Relaxed structures from a DFT study of Zn on Si's site at the 30° Shockley partial in Si (Fd-3m)

They can include metastable forms and reference structures, such as a clean host or a free molecule. Learned potentials proposed many of the starting structures, and made any amorphous part.

The defect in the perfect supercell (Si575Zn, charge +2), relaxed in r2SCAN:
576
Lattice="20.0042 -18.8602 0 20.0042 18.8602 0 0 0 15.3993" pbc="T T T"
Si 22.227 -15.72 0
Si 22.223 -13.362 0.003
Si 17.782 -12.573 -0.001
Si 24.447 -12.579 0.004
Si 17.78 -10.214 0.001
Si 24.442 -10.222 0.008
Si 20.005 -9.429 0.003
Si 26.666 -9.436 0.011
Si 13.336 -7.071 -0.001
Si 20.002 -7.072 0.003
Si 26.642 -7.079 0.027
Si 15.558 -6.286 0.001
Si 22.226 -6.286 0.006
Si 28.863 -6.301 0.023
Si 15.559 -3.927 0.001
Si 22.226 -3.929 0.004
Si 28.895 -3.938 0.002
Si 11.113 -3.145 -0.001
Si 17.781 -3.142 0.002
Si 24.449 -3.144 0.004
Si 11.113 -0.785 0.001
Si 17.781 -0.784 0.001
Si 24.449 -0.787 0.001
Si 6.667 -0.004 0
Si 13.335 0 0.001
Si 20.004 0.001 0.001
Si 26.671 -0.002 -0.001
Si 6.665 2.354 0.002
Si 13.335 2.36 0.002
Si 20.003 2.359 -0.001
Si 8.888 3.136 0.004
Si 15.557 3.145 -0.001
Si 8.886 5.495 0.007
Si 15.557 5.505 -0.001
Si 11.108 6.278 0.007
Si 11.104 8.637 0.011
Si 13.327 9.426 0.008
Si 13.3 11.772 0.038
Si 18.893 -15.717 1.923
Si 18.891 -13.359 1.925
Si 25.557 -13.364 1.93
Si 14.448 -12.573 1.923
Si 21.114 -12.575 1.927
Si 14.447 -10.214 1.923
Si 21.111 -10.218 1.929
Si 27.777 -10.222 1.936
Si 10.002 -9.432 1.921
Si 16.67 -9.429 1.926
Si 23.334 -9.432 1.932
Si 10.003 -7.073 1.921
Si 16.669 -7.071 1.926
Si 23.323 -7.075 1.938
Si 29.992 -7.077 1.945
Si 12.225 -6.287 1.923
Si 18.892 -6.285 1.928
Si 25.541 -6.288 1.946
Si 32.219 -6.296 1.94
Si 5.555 -3.931 1.921
Si 12.225 -3.928 1.924
Si 18.892 -3.927 1.928
Si 25.558 -3.931 1.931
Si 32.227 -3.934 1.919
Si 7.779 -3.146 1.923
Si 14.447 -3.143 1.925
Si 21.115 -3.143 1.928
Si 27.783 -3.148 1.926
Si 34.448 -3.145 1.916
Si 1.11 -0.786 1.921
Si 7.778 -0.788 1.925
Si 14.447 -0.784 1.926
Si 21.115 -0.785 1.927
Si 27.783 -0.789 1.924
Si 34.453 -0.786 1.92
Si 3.333 -0.002 1.923
Si 10.001 -0.004 1.926
Si 16.669 0.001 1.925
Si 23.337 0 1.925
Si 30.005 -0.005 1.921
Si 36.675 0.001 1.919
Si 3.332 2.355 1.925
Si 10 2.354 1.928
Si 16.669 2.36 1.925
Si 23.337 2.357 1.924
Si 30.007 2.357 1.919
Si 36.675 2.359 1.922
Si 5.555 3.139 1.927
Si 12.222 3.138 1.928
Si 18.892 3.144 1.924
Si 25.56 3.142 1.922
Si 32.229 3.141 1.92
Si 12.222 5.496 1.932
Si 18.892 5.502 1.922
Si 25.56 5.5 1.921
Si 32.229 5.502 1.921
Si 7.775 6.281 1.931
Si 14.444 6.277 1.928
Si 21.114 6.287 1.921
Si 27.783 6.285 1.92
Si 14.444 8.634 1.935
Si 21.114 8.644 1.918
Si 27.784 8.644 1.92
Si 9.995 9.425 1.935
Si 16.662 9.433 1.914
Si 23.337 9.43 1.919
Si 16.655 11.79 1.908
Si 23.337 11.787 1.917
Si 18.885 12.576 1.909
Si 25.56 12.572 1.919
Si 18.889 14.932 1.916
Si 21.114 15.717 1.918
Si 20.004 -16.502 3.848
Si 22.226 -15.718 3.85
Si 15.559 -13.357 3.848
Si 17.781 -12.572 3.85
Si 11.114 -10.215 3.846
Si 13.336 -9.429 3.848
Si 13.337 -7.071 3.849
Si 8.892 -6.289 3.846
Si 8.891 -3.931 3.847
Si 35.562 -3.925 3.841
Si 4.445 -3.145 3.845
Si 11.113 -3.145 3.849
Si 31.116 -3.144 3.843
Si 4.444 -0.788 3.847
Si 31.118 -0.786 3.845
Si 37.786 -0.784 3.844
Si 0.001 0.001 3.846
Si 6.667 -0.003 3.85
Si 26.671 -0.002 3.85
Si 33.34 0.001 3.843
Si 20.004 2.358 3.849
Si 26.672 2.356 3.848
Si 33.341 2.359 3.845
Si 22.226 3.144 3.848
Si 28.894 3.141 3.845
Si 35.563 3.145 3.846
Si 22.227 5.5 3.846
Si 28.896 5.501 3.844
Si 17.779 6.288 3.845
Si 24.449 6.286 3.846
Si 31.118 6.286 3.846
Si 17.779 8.646 3.844
Si 24.45 8.643 3.844
Si 20.002 9.432 3.841
Si 26.672 9.428 3.845
Si 20 11.788 3.838
Si 26.674 11.786 3.843
Si 15.551 12.577 3.834
Si 22.225 12.575 3.839
Si 22.226 14.931 3.843
Si 17.781 15.719 3.842
Si 22.225 -13.361 3.852
Si 24.447 -12.576 3.854
Si 17.78 -10.215 3.851
Si 24.445 -10.219 3.856
Si 20.003 -9.429 3.854
Si 26.667 -9.433 3.859
Si 19.998 -7.072 3.856
Si 26.664 -7.075 3.864
Si 15.559 -6.285 3.851
Si 22.219 -6.286 3.861
Si 28.886 -6.29 3.867
Si 15.559 -3.927 3.851
Si 22.226 -3.929 3.855
Si 28.894 -3.931 3.853
Si 17.781 -3.142 3.852
Si 24.449 -3.143 3.854
Si 11.113 -0.787 3.851
Si 17.781 -0.783 3.851
Si 24.449 -0.786 3.852
Si 13.335 -0.002 3.851
Si 20.004 0.001 3.851
Si 6.666 2.354 3.852
Si 13.335 2.356 3.853
Si 8.889 3.139 3.853
Si 15.557 3.14 3.851
Si 8.888 5.497 3.856
Si 15.559 5.498 3.854
Si 11.11 6.282 3.855
Si 11.108 8.64 3.859
Si 13.329 9.428 3.852
Si 13.332 11.785 3.864
Si 18.894 -15.715 5.772
Si 18.893 -13.358 5.774
Si 25.56 -13.361 5.778
Si 14.448 -12.571 5.772
Si 21.115 -12.573 5.776
Si 14.448 -10.213 5.773
Si 21.114 -10.216 5.778
Si 27.781 -10.218 5.782
Si 10.002 -9.431 5.771
Si 16.67 -9.428 5.775
Si 23.337 -9.431 5.781
Si 10.002 -7.072 5.772
Si 16.669 -7.07 5.778
Si 23.337 -7.074 5.783
Si 30.004 -7.073 5.79
Si 12.224 -6.287 5.774
Si 18.891 -6.284 5.781
Si 25.559 -6.287 5.788
Si 32.224 -6.283 5.772
Si 5.557 -3.931 5.77
Si 12.224 -3.928 5.775
Si 18.893 -3.927 5.778
Si 25.562 -3.93 5.781
Si 32.229 -3.926 5.769
Si 7.78 -3.145 5.772
Si 14.446 -3.143 5.776
Si 21.116 -3.141 5.779
Si 27.784 -3.145 5.779
Si 34.452 -3.14 5.766
Si 1.113 -0.785 5.77
Si 7.779 -0.788 5.774
Si 14.447 -0.784 5.777
Si 21.115 -0.785 5.777
Si 27.784 -0.787 5.775
Si 34.453 -0.782 5.767
Si 3.335 0 5.772
Si 10.002 -0.002 5.775
Si 16.669 0 5.776
Si 23.338 0.001 5.776
Si 30.005 0.002 5.769
Si 36.675 0.003 5.769
Si 3.334 2.357 5.774
Si 10.001 2.355 5.777
Si 16.67 2.359 5.777
Si 23.338 2.358 5.774
Si 30.007 2.36 5.77
Si 36.675 2.36 5.77
Si 5.556 3.142 5.776
Si 12.223 3.141 5.777
Si 18.892 3.145 5.773
Si 25.56 3.143 5.772
Si 32.229 3.145 5.769
Si 12.223 5.499 5.78
Si 18.893 5.502 5.771
Si 25.561 5.5 5.771
Si 32.23 5.503 5.771
Si 7.778 6.285 5.78
Si 14.444 6.285 5.775
Si 21.115 6.287 5.77
Si 27.783 6.285 5.77
Si 14.446 8.643 5.779
Si 21.115 8.644 5.768
Si 27.784 8.644 5.77
Si 9.999 9.429 5.783
Si 16.666 9.434 5.767
Si 23.338 9.43 5.767
Si 16.673 11.791 5.76
Si 23.341 11.786 5.763
Si 18.895 12.577 5.762
Si 25.563 12.572 5.766
Si 18.895 14.934 5.766
Si 21.117 15.719 5.768
Si 20.006 -16.501 7.696
Si 22.228 -15.716 7.699
Si 15.56 -13.355 7.696
Si 22.227 -13.359 7.7
Si 17.783 -12.571 7.698
Si 24.45 -12.574 7.702
Si 11.114 -10.214 7.697
Si 17.782 -10.213 7.7
Si 24.45 -10.217 7.704
Si 13.336 -9.429 7.698
Si 20.006 -9.428 7.702
Si 26.672 -9.431 7.707
Si 13.335 -7.07 7.699
Si 20.005 -7.071 7.705
Si 26.675 -7.074 7.713
Si 8.89 -6.288 7.696
Si 15.557 -6.285 7.702
Si 22.23 -6.285 7.707
Si 28.899 -6.287 7.718
Si 8.89 -3.93 7.698
Si 15.558 -3.926 7.701
Si 22.228 -3.928 7.704
Si 28.899 -3.93 7.706
Si 35.567 -3.924 7.688
Si 4.448 -3.143 7.695
Si 11.113 -3.144 7.699
Si 17.781 -3.141 7.702
Si 24.451 -3.143 7.704
Si 31.119 -3.139 7.692
Si 4.447 -0.786 7.696
Si 11.113 -0.786 7.7
Si 17.781 -0.783 7.702
Si 24.45 -0.786 7.701
Si 31.119 -0.781 7.693
Si 37.789 -0.782 7.692
Si 0.003 0.003 7.695
Si 6.669 -0.001 7.698
Si 13.335 0 7.702
Si 20.003 0.002 7.7
Si 26.672 -0.001 7.7
Si 33.342 0.004 7.691
Si 6.668 2.356 7.7
Si 13.335 2.36 7.703
Si 20.004 2.36 7.699
Si 26.672 2.357 7.698
Si 33.342 2.362 7.693
Si 8.89 3.142 7.702
Si 15.557 3.144 7.701
Si 22.226 3.145 7.698
Si 28.893 3.145 7.694
Si 35.565 3.147 7.695
Si 8.89 5.5 7.704
Si 15.559 5.503 7.701
Si 22.226 5.502 7.696
Si 28.895 5.503 7.696
Si 11.112 6.288 7.704
Si 17.78 6.289 7.695
Si 24.449 6.287 7.695
Si 31.118 6.288 7.695
Si 11.113 8.646 7.708
Si 17.782 8.646 7.693
Si 24.449 8.644 7.694
Si 13.334 9.434 7.701
Si 20.005 9.432 7.691
Si 26.672 9.428 7.694
Si 13.341 11.793 7.683
Si 20.018 11.789 7.682
Si 26.671 11.787 7.694
Si 15.563 12.578 7.684
Si 22.236 12.575 7.687
Si 22.23 14.932 7.692
Si 17.785 15.721 7.691
Si 18.896 -15.714 9.621
Si 18.894 -13.356 9.623
Si 25.562 -13.36 9.627
Si 14.449 -12.571 9.621
Si 21.118 -12.572 9.625
Si 14.448 -10.212 9.623
Si 21.116 -10.215 9.627
Si 27.786 -10.216 9.631
Si 10.001 -9.431 9.621
Si 16.671 -9.428 9.625
Si 23.341 -9.43 9.629
Si 10.001 -7.072 9.622
Si 16.67 -7.07 9.626
Si 23.342 -7.074 9.635
Si 30.022 -7.069 9.645
Si 12.223 -6.287 9.624
Si 18.893 -6.284 9.628
Si 25.57 -6.286 9.636
Si 32.249 -6.288 9.606
Si 5.557 -3.93 9.62
Si 12.224 -3.928 9.624
Si 18.893 -3.926 9.627
Si 25.564 -3.929 9.631
Si 32.235 -3.926 9.614
Si 7.779 -3.145 9.623
Si 14.446 -3.142 9.626
Si 21.116 -3.142 9.627
Si 27.789 -3.146 9.631
Si 34.456 -3.138 9.613
Si 1.115 -0.783 9.619
Si 7.78 -0.786 9.624
Si 14.447 -0.783 9.626
Si 21.115 -0.784 9.626
Si 27.785 -0.786 9.626
Si 34.456 -0.78 9.614
Si 3.338 0.001 9.621
Si 10.002 -0.001 9.625
Si 16.669 0.002 9.626
Si 23.338 0.001 9.625
Si 30.004 0.005 9.614
Si 36.679 0.005 9.617
Si 3.335 2.358 9.623
Si 10.002 2.359 9.627
Si 16.67 2.361 9.626
Si 23.337 2.358 9.623
Si 30.007 2.365 9.619
Si 36.677 2.363 9.618
Si 5.558 3.143 9.625
Si 12.223 3.146 9.628
Si 18.892 3.146 9.623
Si 25.56 3.143 9.622
Si 32.23 3.146 9.618
Si 12.224 5.507 9.63
Si 18.892 5.504 9.623
Si 25.56 5.501 9.621
Si 32.23 5.505 9.62
Si 7.779 6.287 9.629
Si 14.446 6.29 9.626
Si 21.115 6.289 9.62
Si 27.783 6.286 9.621
Si 21.115 8.646 9.619
Si 27.783 8.644 9.621
Si 14.446 8.653 9.628
Si 10.003 9.433 9.633
Si 16.669 9.436 9.617
Si 23.338 9.431 9.618
Si 16.7 11.795 9.595
Si 23.339 11.788 9.618
Si 18.914 12.578 9.603
Si 25.561 12.573 9.62
Si 18.9 14.935 9.613
Si 21.121 15.72 9.617
Si 20.006 -16.499 11.546
Si 22.23 -15.716 11.548
Si 15.56 -13.354 11.546
Si 17.784 -12.571 11.548
Si 11.113 -10.215 11.546
Si 17.782 -10.213 11.55
Si 13.336 -9.43 11.548
Si 13.335 -7.07 11.548
Si 8.89 -6.288 11.547
Si 8.89 -3.929 11.547
Si 35.571 -3.926 11.534
Si 4.446 -3.144 11.546
Si 11.113 -3.144 11.549
Si 31.126 -3.137 11.54
Si 4.446 -0.786 11.547
Si 31.12 -0.771 11.538
Si 37.791 -0.78 11.541
Si 0.006 0.004 11.543
Si 6.669 -0.001 11.549
Si 20.004 0.001 11.55
Si 26.672 -0.001 11.549
Si 33.345 0.002 11.539
Si 20.004 2.359 11.549
Si 26.671 2.357 11.547
Si 33.343 2.365 11.542
Si 22.226 3.145 11.547
Si 28.894 3.141 11.546
Si 35.567 3.146 11.544
Si 22.226 5.502 11.546
Si 28.895 5.501 11.546
Si 17.78 6.291 11.546
Si 24.448 6.287 11.545
Si 31.117 6.285 11.546
Si 17.78 8.649 11.544
Si 24.448 8.645 11.545
Si 20.003 9.433 11.542
Si 26.671 9.429 11.545
Si 13.335 9.464 11.548
Si 13.363 11.83 11.523
Si 20.004 11.79 11.541
Si 26.672 11.788 11.545
Si 15.578 12.573 11.505
Si 22.227 12.574 11.543
Si 22.227 14.932 11.544
Si 17.789 15.722 11.537
Si 22.227 -13.358 11.55
Si 24.452 -12.574 11.552
Si 24.45 -10.216 11.555
Si 20.006 -9.428 11.552
Si 26.678 -9.431 11.557
Si 20.004 -7.071 11.553
Si 26.685 -7.073 11.566
Si 15.558 -6.286 11.55
Si 22.228 -6.285 11.555
Si 28.926 -6.292 11.582
Si 15.558 -3.927 11.55
Si 22.227 -3.928 11.553
Si 28.905 -3.933 11.559
Si 17.781 -3.142 11.551
Si 24.451 -3.143 11.554
Si 11.113 -0.784 11.55
Si 17.781 -0.783 11.551
Si 24.449 -0.785 11.55
Si 13.335 0.001 11.551
Si 6.668 2.358 11.55
Si 13.335 2.361 11.552
Si 8.891 3.144 11.552
Si 15.557 3.146 11.551
Si 8.891 5.505 11.554
Si 15.557 5.507 11.551
Si 11.113 6.297 11.555
Si 11.117 8.664 11.562
Zn 32.231 -6.3 13.445
Si 18.898 -15.713 13.472
Si 18.893 -13.355 13.473
Si 25.554 -13.366 13.478
Si 14.448 -12.574 13.472
Si 21.118 -12.572 13.475
Si 14.447 -10.214 13.473
Si 21.115 -10.215 13.477
Si 27.771 -10.23 13.487
Si 10.001 -9.432 13.471
Si 16.671 -9.429 13.474
Si 23.341 -9.43 13.479
Si 29.992 -9.435 13.488
Si 10.002 -7.072 13.472
Si 16.669 -7.07 13.475
Si 23.337 -7.073 13.48
Si 29.987 -7.088 13.54
Si 12.224 -6.288 13.473
Si 18.892 -6.285 13.477
Si 25.565 -6.287 13.484
Si 5.556 -3.93 13.471
Si 12.225 -3.928 13.474
Si 18.892 -3.927 13.476
Si 25.561 -3.929 13.479
Si 32.245 -3.9 13.452
Si 7.779 -3.145 13.473
Si 14.447 -3.143 13.475
Si 21.115 -3.143 13.477
Si 27.786 -3.147 13.478
Si 34.456 -3.133 13.456
Si 1.11 -0.786 13.47
Si 7.779 -0.786 13.474
Si 14.447 -0.783 13.475
Si 21.115 -0.785 13.475
Si 27.782 -0.788 13.474
Si 34.462 -0.769 13.463
Si 3.334 -0.003 13.472
Si 10.002 -0.001 13.475
Si 16.669 0.001 13.475
Si 23.338 0 13.475
Si 30.007 -0.008 13.47
Si 36.686 0.008 13.466
Si 3.331 2.355 13.474
Si 10.001 2.359 13.476
Si 16.67 2.36 13.475
Si 23.337 2.358 13.473
Si 30.007 2.357 13.47
Si 36.678 2.367 13.469
Si 5.555 3.137 13.476
Si 12.223 3.145 13.476
Si 18.892 3.145 13.473
Si 25.56 3.143 13.472
Si 32.23 3.139 13.469
Si 12.223 5.507 13.478
Si 18.892 5.503 13.472
Si 25.559 5.501 13.471
Si 32.229 5.502 13.47
Si 7.774 6.273 13.481
Si 14.443 6.296 13.475
Si 21.114 6.288 13.47
Si 27.782 6.285 13.47
Si 21.114 8.646 13.469
Si 27.783 8.644 13.47
Si 14.44 8.661 13.472
Si 16.665 9.435 13.467
Si 23.337 9.43 13.469
Si 16.656 11.793 13.457
Si 23.338 11.788 13.468
Si 18.885 12.574 13.464
Si 25.561 12.573 13.47
Si 18.889 14.932 13.466
Si 21.115 15.716 13.468
Si 20.003 -16.503 15.398
Si 15.558 -13.357 15.397
Si 11.114 -10.215 15.395
Si 13.336 -9.431 15.398
Si 8.891 -6.288 15.396
Si 8.89 -3.93 15.397
Si 35.553 -3.929 15.388
Si 31.124 -3.164 15.381
Si 4.445 -3.145 15.395
Si 4.444 -0.788 15.397
Si 31.119 -0.79 15.394
Si 37.785 -0.785 15.394
Si 0.001 -0.001 15.395
Si 33.342 -0.007 15.392
Si 26.671 2.356 15.397
Si 33.341 2.358 15.394
Si 22.226 3.144 15.398
Si 28.894 3.14 15.395
Si 35.565 3.142 15.396
Si 22.226 5.501 15.396
Si 28.895 5.5 15.395
Si 17.779 6.289 15.396
Si 24.448 6.287 15.395
Si 31.117 6.284 15.395
Si 17.779 8.647 15.392
Si 24.449 8.644 15.394
Si 20.001 9.431 15.393
Si 26.671 9.429 15.395
Si 20 11.789 15.388
Si 26.672 11.787 15.395
Si 15.521 12.572 15.372
Si 22.225 12.574 15.392
Si 22.224 14.931 15.393
Si 17.777 15.716 15.39
